Task: estimate the PBEsol + Boltzmann transport with a constant mean free path result for RhBi2 [P21/c] (r2SCAN structure, axes b < a < c) (remark: not checked against measurements).
Answer: transverse Lorentz-force magnetoresistance Δρ/ρ (mean over three axes, B × MFP = 100 T nm) 3.2 %, transverse Lorentz-force magnetoresistance Δρ/ρ (mean over three axes, B × MFP = 1000 T nm) 110 %, longitudinal orbital MR (three-axis average, field × mean free path = 100 T nm) 1.6 % and longitudinal orbital MR (three-axis average, field × mean free path = 1000 T nm) 24 %

Task: estimate the PBEsol + Boltzmann transport with a constant mean free path result for Li$_2$Ca$_2$Ta$_3$O$_{10}$ [I4/mmm] (crystal structure from r2SCAN) (remark: not checked against measurements).
Answer: transverse Lorentz-force magnetoresistance Δρ/ρ (mean over three axes, B × MFP = 100 T nm) 0.62 %, transverse Lorentz-force magnetoresistance Δρ/ρ (mean over three axes, B × MFP = 1000 T nm) 39 %, longitudinal orbital MR (three-axis average, field × mean free path = 100 T nm) 0.047 % and longitudinal orbital MR (three-axis average, field × mean free path = 1000 T nm) 0.51 %

Task: estimate the HSE06 + Boltzmann transport with a constant mean free path result for RbHg$_2$ [Imma] (r2SCAN-optimized geometry with lattice parameters a < b < c) (remark: not checked against measurements).
Answer: transverse Lorentz-force magnetoresistance Δρ/ρ (mean over three axes, B × MFP = 100 T nm) 2.1 %, transverse Lorentz-force magnetoresistance Δρ/ρ (mean over three axes, B × MFP = 1000 T nm) 52 %, longitudinal orbital MR (three-axis average, field × mean free path = 100 T nm) 1.9 % and longitudinal orbital MR (three-axis average, field × mean free path = 1000 T nm) 32 %

Q: What does r²SCAN + spin-orbit coupling + Boltzmann transport with a constant mean free path give for TiIrGe [Pnma] (r2SCAN structure, axes b < a < c) (remark: not checked against measurements)?
A: The transverse Lorentz-force magnetoresistance Δρ/ρ (mean over three axes, B × MFP = 100 T nm) is 1.4 %, the transverse Lorentz-force magnetoresistance Δρ/ρ (mean over three axes, B × MFP = 1000 T nm) is 45 %, the longitudinal orbital MR (three-axis average, field × mean free path = 100 T nm) is 0.51 % and the longitudinal orbital MR (three-axis average, field × mean free path = 1000 T nm) is 14 %.

Task: estimate the r²SCAN + spin-orbit coupling + Boltzmann transport with a constant mean free path result for Chevrel-phase AgMo$_6$S$_8$ (crystal structure from r2SCAN) (remark: not checked against measurements).
Answer: transverse Lorentz-force magnetoresistance Δρ/ρ (mean over three axes, B × MFP = 100 T nm) 1.8 %, transverse Lorentz-force magnetoresistance Δρ/ρ (mean over three axes, B × MFP = 1000 T nm) 43 %, longitudinal orbital MR (three-axis average, field × mean free path = 100 T nm) 1.1 % and longitudinal orbital MR (three-axis average, field × mean free path = 1000 T nm) 24 %

Task: estimate the LAK + Boltzmann transport with a constant mean free path result for Ca$_2$Cu$_6$P$_5$ [I4/mmm] (crystal structure from r2SCAN) (remark: not checked against measurements).
Answer: transverse Lorentz-force magnetoresistance Δρ/ρ (mean over three axes, B × MFP = 100 T nm) 3.4 %, transverse Lorentz-force magnetoresistance Δρ/ρ (mean over three axes, B × MFP = 1000 T nm) 81 %, longitudinal orbital MR (three-axis average, field × mean free path = 100 T nm) 0.87 % and longitudinal orbital MR (three-axis average, field × mean free path = 1000 T nm) 18 %

Task: estimate the LAK + Boltzmann transport with a constant mean free path result for BiPtTe [P213] (r2SCAN structure) (remark: not checked against measurements; without dispersion, so weakly bound layers or chains may lie too far apart).
Answer: transverse Lorentz-force magnetoresistance Δρ/ρ (mean over three axes, B × MFP = 100 T nm) 1.3 %, transverse Lorentz-force magnetoresistance Δρ/ρ (mean over three axes, B × MFP = 1000 T nm) 45 %, longitudinal orbital MR (three-axis average, field × mean free path = 100 T nm) 0.74 % and longitudinal orbital MR (three-axis average, field × mean free path = 1000 T nm) 28 %

Task: estimate the PBEsol + Boltzmann transport with a constant mean free path result for Nb$_3$Bi [Pm$\bar{3}$n] (crystal structure from r2SCAN) (remark: not checked against measurements).
Answer: transverse Lorentz-force magnetoresistance Δρ/ρ (mean over three axes, B × MFP = 100 T nm) 6.1 %, transverse Lorentz-force magnetoresistance Δρ/ρ (mean over three axes, B × MFP = 1000 T nm) 110 %, longitudinal orbital MR (three-axis average, field × mean free path = 100 T nm) 2.5 % and longitudinal orbital MR (three-axis average, field × mean free path = 1000 T nm) 27 %

Task: estimate the r²SCAN + spin-orbit coupling + Boltzmann transport with a constant mean free path result for ScNi4Sn [F-43m] (r2SCAN structure) (remark: not checked against measurements).
Answer: transverse Lorentz-force magnetoresistance Δρ/ρ (mean over three axes, B × MFP = 100 T nm) 2.0 %, transverse Lorentz-force magnetoresistance Δρ/ρ (mean over three axes, B × MFP = 1000 T nm) 42 %, longitudinal orbital MR (three-axis average, field × mean free path = 100 T nm) 1.1 % and longitudinal orbital MR (three-axis average, field × mean free path = 1000 T nm) 19 %

Q: What does r²SCAN + Boltzmann transport with a constant mean free path give for LuPt$_2$Si$_2$ [I4/mmm] (crystal structure from r2SCAN) (remark: not checked against measurements)?
A: The transverse Lorentz-force magnetoresistance Δρ/ρ (mean over three axes, B × MFP = 100 T nm) is 0.85 %, the transverse Lorentz-force magnetoresistance Δρ/ρ (mean over three axes, B × MFP = 1000 T nm) is 32 %, the longitudinal orbital MR (three-axis average, field × mean free path = 100 T nm) is 0.32 % and the longitudinal orbital MR (three-axis average, field × mean free path = 1000 T nm) is 11 %.

Q: What does r²SCAN + spin-orbit coupling + Boltzmann transport with a constant mean free path give for LaIrGe3 [I4mm] (r2SCAN structure) (remark: not checked against measurements)?
A: The transverse Lorentz-force magnetoresistance Δρ/ρ (mean over three axes, B × MFP = 100 T nm) is 0.82 %, the transverse Lorentz-force magnetoresistance Δρ/ρ (mean over three axes, B × MFP = 1000 T nm) is 28 %, the longitudinal orbital MR (three-axis average, field × mean free path = 100 T nm) is 0.39 % and the longitudinal orbital MR (three-axis average, field × mean free path = 1000 T nm) is 11 %.

Task: estimate the LAK + Boltzmann transport with a constant mean free path result for jacutingaite (HgPt$_2$Se$_3$) (crystal structure from r2SCAN) (remark: not checked against measurements).
Answer: transverse Lorentz-force magnetoresistance Δρ/ρ (mean over three axes, B × MFP = 100 T nm) 11 %, transverse Lorentz-force magnetoresistance Δρ/ρ (mean over three axes, B × MFP = 1000 T nm) 320 %, longitudinal orbital MR (three-axis average, field × mean free path = 100 T nm) 3.9 % and longitudinal orbital MR (three-axis average, field × mean free path = 1000 T nm) 34 %

Q: What does PBEsol + Boltzmann transport with a constant mean free path give for TlMo6Se8 [R-3] (r2SCAN structure) (remark: not checked against measurements)?
A: The transverse Lorentz-force magnetoresistance Δρ/ρ (mean over three axes, B × MFP = 100 T nm) is 1.9 %, the transverse Lorentz-force magnetoresistance Δρ/ρ (mean over three axes, B × MFP = 1000 T nm) is 55 %, the longitudinal orbital MR (three-axis average, field × mean free path = 100 T nm) is 1.0 % and the longitudinal orbital MR (three-axis average, field × mean free path = 1000 T nm) is 25 %.

Task: estimate the LAK + Boltzmann transport with a constant mean free path result for Sc3Ni2Si3 [Cmcm] (r2SCAN structure, axes a < b < c) (remark: not checked against measurements).
Answer: transverse Lorentz-force magnetoresistance Δρ/ρ (mean over three axes, B × MFP = 100 T nm) 0.67 %, transverse Lorentz-force magnetoresistance Δρ/ρ (mean over three axes, B × MFP = 1000 T nm) 20 %, longitudinal orbital MR (three-axis average, field × mean free path = 100 T nm) 0.18 % and longitudinal orbital MR (three-axis average, field × mean free path = 1000 T nm) 4.3 %

Task: estimate the LAK + Boltzmann transport with a constant mean free path result for ScRuSi [P-62m] (r2SCAN structure) (remark: not checked against measurements).
Answer: transverse Lorentz-force magnetoresistance Δρ/ρ (mean over three axes, B × MFP = 100 T nm) 1.4 %, transverse Lorentz-force magnetoresistance Δρ/ρ (mean over three axes, B × MFP = 1000 T nm) 52 %, longitudinal orbital MR (three-axis average, field × mean free path = 100 T nm) 0.96 % and longitudinal orbital MR (three-axis average, field × mean free path = 1000 T nm) 29 %

Q: What does r²SCAN + spin-orbit coupling + Boltzmann transport with a constant mean free path give for YZn$_{12}$ [I4/mmm] (crystal structure from r2SCAN) (remark: not checked against measurements)?
A: The transverse Lorentz-force magnetoresistance Δρ/ρ (mean over three axes, B × MFP = 100 T nm) is 2.9 %, the transverse Lorentz-force magnetoresistance Δρ/ρ (mean over three axes, B × MFP = 1000 T nm) is 73 %, the longitudinal orbital MR (three-axis average, field × mean free path = 100 T nm) is 1.8 % and the longitudinal orbital MR (three-axis average, field × mean free path = 1000 T nm) is 31 %.

Task: estimate the r²SCAN + spin-orbit coupling + Boltzmann transport with a constant mean free path result for sodium thallide (NaTl) [Cmcm] (structure relaxed with r2SCAN, axes chosen so that a > b > c) (remark: not checked against measurements).
Answer: transverse Lorentz-force magnetoresistance Δρ/ρ (mean over three axes, B × MFP = 100 T nm) 3.2 %, transverse Lorentz-force magnetoresistance Δρ/ρ (mean over three axes, B × MFP = 1000 T nm) 78 %, longitudinal orbital MR (three-axis average, field × mean free path = 100 T nm) 0.91 % and longitudinal orbital MR (three-axis average, field × mean free path = 1000 T nm) 18 %

Q: What does HSE06 + Boltzmann transport with a constant mean free path give for B2 PdAl [Pm$\bar{3}$m] (crystal structure from r2SCAN) (remark: not checked against measurements)?
A: The transverse Lorentz-force magnetoresistance Δρ/ρ (mean over three axes, B × MFP = 100 T nm) is 0.65 %, the transverse Lorentz-force magnetoresistance Δρ/ρ (mean over three axes, B × MFP = 1000 T nm) is 14 %, the longitudinal orbital MR (three-axis average, field × mean free path = 100 T nm) is 0.12 % and the longitudinal orbital MR (three-axis average, field × mean free path = 1000 T nm) is 5.5 %.

Task: estimate the HSE06 + Boltzmann transport with a constant mean free path result for NbPS [Immm] (r2SCAN structure, axes a < b < c) (remark: not checked against measurements).
Answer: transverse Lorentz-force magnetoresistance Δρ/ρ (mean over three axes, B × MFP = 100 T nm) 1.3 %, transverse Lorentz-force magnetoresistance Δρ/ρ (mean over three axes, B × MFP = 1000 T nm) 46 %, longitudinal orbital MR (three-axis average, field × mean free path = 100 T nm) 0.33 % and longitudinal orbital MR (three-axis average, field × mean free path = 1000 T nm) 9.3 %

Q: What does LAK + Boltzmann transport with a constant mean free path give for LaPdIn2 [Cmcm] (r2SCAN structure, axes a < c < b) (remark: not checked against measurements)?
A: The transverse Lorentz-force magnetoresistance Δρ/ρ (mean over three axes, B × MFP = 100 T nm) is 1.6 %, the transverse Lorentz-force magnetoresistance Δρ/ρ (mean over three axes, B × MFP = 1000 T nm) is 39 %, the longitudinal orbital MR (three-axis average, field × mean free path = 100 T nm) is 0.76 % and the longitudinal orbital MR (three-axis average, field × mean free path = 1000 T nm) is 17 %.

Q: What does LAK + Boltzmann transport with a constant mean free path give for ullmannite-type PdSbTe (crystal structure from r2SCAN) (remark: not checked against measurements)?
A: The transverse Lorentz-force magnetoresistance Δρ/ρ (mean over three axes, B × MFP = 100 T nm) is 1.3 %, the transverse Lorentz-force magnetoresistance Δρ/ρ (mean over three axes, B × MFP = 1000 T nm) is 47 %, the longitudinal orbital MR (three-axis average, field × mean free path = 100 T nm) is 0.81 % and the longitudinal orbital MR (three-axis average, field × mean free path = 1000 T nm) is 32 %.

Q: What does HSE06 + Boltzmann transport with a constant mean free path give for LaPt4Ge12 [Im-3] (r2SCAN structure) (remark: not checked against measurements)?
A: The transverse Lorentz-force magnetoresistance Δρ/ρ (mean over three axes, B × MFP = 100 T nm) is 6.0 %, the transverse Lorentz-force magnetoresistance Δρ/ρ (mean over three axes, B × MFP = 1000 T nm) is 120 %, the longitudinal orbital MR (three-axis average, field × mean free path = 100 T nm) is 3.3 % and the longitudinal orbital MR (three-axis average, field × mean free path = 1000 T nm) is 44 %.

Q: What does PBEsol + Boltzmann transport with a constant mean free path give for HfSb [P213] (r2SCAN structure) (remark: not checked against measurements)?
A: The transverse Lorentz-force magnetoresistance Δρ/ρ (mean over three axes, B × MFP = 100 T nm) is 0.77 %, the transverse Lorentz-force magnetoresistance Δρ/ρ (mean over three axes, B × MFP = 1000 T nm) is 25 %, the longitudinal orbital MR (three-axis average, field × mean free path = 100 T nm) is 0.20 % and the longitudinal orbital MR (three-axis average, field × mean free path = 1000 T nm) is 4.6 %.

Task: estimate the r²SCAN + spin-orbit coupling + Boltzmann transport with a constant mean free path result for KCu4Se3 [P4/mmm] (r2SCAN structure) (remark: not checked against measurements).
Answer: transverse Lorentz-force magnetoresistance Δρ/ρ (mean over three axes, B × MFP = 100 T nm) 0.92 %, transverse Lorentz-force magnetoresistance Δρ/ρ (mean over three axes, B × MFP = 1000 T nm) 42 %, longitudinal orbital MR (three-axis average, field × mean free path = 100 T nm) 0.30 % and longitudinal orbital MR (three-axis average, field × mean free path = 1000 T nm) 5.0 %